NdPt2(110)/trigonal GeO2(10-10) contact, lattice match 2 by r²SCAN+rVV10 with HSE06 band edges (remark: this method failed a lab check: a barrier's change between two metals on one substrate; 4f levels left out) => n-type SBH 1.26 eV, p-type SBH 4.18 eV
AlInN2(010) [wurtzite (10-10)] deposited on Si(100), lattice match 2 by r²SCAN+rVV10 => work of separation per unit area 2.26 J/m², minimum atom–atom distance between film and substrate 1.78 angstrom, interface dipole potential -0.692 eV